Computed values

## CaCuGe2O6 (P21/c), temp. 600 K
r²SCAN results
median free path (heat carriers): 9.6 nm
median speed (heat carriers): 2.9 km/s
median lifetime (heat carriers): 2.9 ps

## rhodonite (MnSiO3) (P-1), temp. 600 K
r2SCAN+U results
median free path (heat carriers): 4.5 nm
median speed (heat carriers): 2.6 km/s
median lifetime (heat carriers): 1.5 ps

## La2YScO6 (P21/c), at 600 K
r²SCAN results
median free path (heat carriers): 15 nm
median speed (heat carriers): 3.0 km/s
median lifetime (heat carriers): 4.2 ps

## monoclinic TiO (C2/m), temp. 600 K
r2SCAN+U results
median free path (heat carriers): 28 nm
median speed (heat carriers): 4.2 km/s
median lifetime (heat carriers): 5.6 ps

## Ba2Fe3O8 (P-1), at 300 K
r2SCAN+U results
median free path (heat carriers): 24 nm
median speed (heat carriers): 2.7 km/s
median lifetime (heat carriers): 8.4 ps

## Sr2BiGaSe5 (Cmc21), temp. 300 K
r2SCAN+rVV10 results
median free path (heat carriers): 16 nm
median speed (heat carriers): 1.6 km/s
median lifetime (heat carriers): 9.4 ps

## Ti2Ag (I4/mmm), temp. 300 K
r²SCAN results
median free path (heat carriers): 13 nm
median speed (heat carriers): 2.8 km/s
median lifetime (heat carriers): 6.0 ps

## CuAs2O6 (C2/m), temp. 300 K
r²SCAN results
median free path (heat carriers): 39 nm
median speed (heat carriers): 3.9 km/s
median lifetime (heat carriers): 9.7 ps